Computed values

second transition state in the aqueous cleavage of the Ge-Ge bond of Ge(OGeH3)3-GeH3 (a cluster model of germanium under its native oxide) by water, 3 further explicit waters, in pure water, associative path; at this point: Ge-Ge breaks
functional: B3LYP-D4/C-PCM
Ge(central)–Ge(leaving) bond length: 3.325 Å
magnitude of the imaginary frequency ν‡: 94 cm^-1

first transition state in the aqueous oxidation of the Ge-Ge bond of Ge(GeH3)F2-GeH3 (a cluster model of germanium) by H2O2, 3 further explicit waters, etchant at 1 mol/L, multistep oxidation; at this point: Ge-O forms and 2 H transfers
functional: B3LYP-D4/C-PCM
Ge(central)–Ge(leaving) bond length: 2.442 Å
magnitude of the imaginary frequency ν‡: 462 cm^-1
forming Ge–O bond distance: 2.012 Å
∠(incoming group···central atom–leaving group): 99 deg

the second transition state in the aqueous cleavage of the Ge-Ge bond of Ge(GeH3)2(OH)-GeH3 (a cluster model of germanium) by F⁻, 3 further explicit waters, etchant at 1 mol/L, direct path with no adduct; at this point: H transfer
functional: B3LYP-D4/C-PCM
Ge(central)–Ge(leaving) bond length: 4.139 Å
magnitude of the imaginary frequency ν‡: 1378 cm^-1